Simulation summary

| Crystal | System | Method | Remark | Core-level C 1s binding-energy shift (relative to C bonded to 3 H and C in gaseous Hthd, a mean over 6 such atoms, after adding the adsorbate-free surface's work function) [eV] |
|---|---|---|---|---|
| clean Mo(110) | C atom (bonded to 3 H and C; one of 6 alike) of intact adsorbed 2,2,6,6-tetramethyl-3,5-heptanedione (enol), adsorbed at a surface density of 0.65 × 10¹⁴ per cm² | PBEsol ΔSCF on r2SCAN+rVV10 geometries | not checked against measurements | -0.81 |